Simulation summary

[DFT-r2SCAN] NiAs-type SnCu(10-10) surface, 10.6 Å film (remark: doubtful: it includes the strain energy of another functional's geometry): E_surf = 0.91 J/m²
[DFT-PBEsol] ordered Zr0.5Ti0.5O2(100) surface in No. 119, 3.9 Å film: E_surf = 0.66 J/m²
[PBEsol+D3(BJ)] Cd3SSeTe(100) surface in No. 44, 6.6 Å film (remark: doubtful: it includes the strain energy of another functional's geometry): E_surf = 0.61 J/m²
[r²SCAN+rVV10] Ru2ZnGe in P4/mmm, (110) surface, 4.2 Å film (remark: doubtful: it includes the strain energy of another functional's geometry): E_surf = 2.13 J/m²
[DFT-PBEsol] TiMoN2 in P-3m1, (10-10) surface, 9.8 Å film: E_surf = 2.21 J/m²
[LDA+SOC] intermetallic Ru2Pt(010) surface in No. 71, 3.8 Å film (remark: doubtful: it includes the strain energy of another functional's geometry): E_surf = 3.28 J/m²
[DFT-PBEsol] sinoite (disilicon dinitride oxide), (010) surface plane, 11.1 Å film (remark: doubtful: it includes the strain energy of another functional's geometry): E_surf = 2.18 J/m²
[PET-OMAD-S (machine-learned potential)] intermetallic IrSn2(110) surface in No. 225, 11.2 Å film: E_surf = 0.99 J/m²
[rigid-ion Morse (force field)] Ruddlesden-Popper distrontium titanate(001) surface in No. 139, 12.5 Å film: E_surf = 0.68 J/m²
[DFT-PBE] ilmenite-type LiTaO3 in R-3, (0001) surface, 4.8 Å film: E_surf = 0.21 J/m²
[DFT-r2SCAN] K2CdSiSe4(100) surface in No. 82, 11.3 Å film (remark: doubtful: it includes the strain energy of another functional's geometry): E_surf = 0.26 J/m²
[DFT-PBEsol] ordered Sn0.5Ge0.5Se0.5Te0.5(010) surface in No. 160, 6.3 Å film: E_surf = 0.44 J/m²
[DFT-PBEsol] intermetallic LiAg(10-10) surface in No. 194, 7.6 Å film (remark: doubtful: it includes the strain energy of another functional's geometry): E_surf = 0.78 J/m²
[DFT-PBEsol] wurtzite InN in P63mc, (10-10) surface, 12.4 Å film: E_surf = 1.36 J/m²
[rSCAN] SnGe2SeTe2 in P3m1, (11-20) surface, 8.4 Å film (remark: doubtful: it includes the strain energy of another functional's geometry): E_surf = 0.21 J/m²
[DFT-PBEsol] W in Im-3m, (110) surface, 8.9 Å film: E_surf = 3.56 J/m²; vs experimental value: W (Im-3m): mean surface energy 3 J/m²
[DFT-PBE] rhombohedral CsGeCl3 in R3m, (11-20) surface, 7.7 Å film: E_surf = 0.05 J/m²
[DFT-r2SCAN] ordered In0.25Ga0.5Al0.25Sb(11-20) surface in No. 160, 8.8 Å film: E_surf = 0.51 J/m²
[DFT-PBEsol] CrFeSeTe in P3m1, (11-20) surface, 5.8 Å film: E_surf = 0.16 J/m²
[PET-MAD-S 1.6 (machine-learned potential)] YScN2 (yttrium scandium nitride) in No. 123, (110) surface plane, 4.7 Å film: E_surf = 1.06 J/m²
[DFT-PBE] WMo in Cmmm, (010) surface, 4.5 Å film: E_surf = 2.91 J/m²
[DFT-r2SCAN] intermetallic MnFeNi2(100) surface in No. 119, 3.6 Å film (remark: doubtful: it includes the strain energy of another functional's geometry): E_surf = 2.01 J/m²
[MACE-MPA-0 (machine-learned potential)] ordered Cd0.5Hg0.5Se(11-20) surface in No. 156, 8.8 Å film: E_surf = 0.16 J/m²
[SevenNet-l3i5+D3(BJ) (machine-learned potential)] GaAl2P3 in Cc, (010) surface, 17.5 Å film: E_surf = 1.08 J/m²